Simulation summary

Formula; Space group; Theory; Remark; E_f [eV per atom]
PtPd3Si4; Amm2; MACE-MPA-0 (machine-learned potential); -; -0.5
tungsten(VI) sulfide (WS3); P4/nmm; DFT-PBEsol; doubtful: it includes the strain energy of another functional's geometry; -0.1
SrZn2Sb2; P-4m2; DFT (LDA); -; -0.2
Cs2Mg3N2S; P6/mmm; DFT (LDA); -; -0.4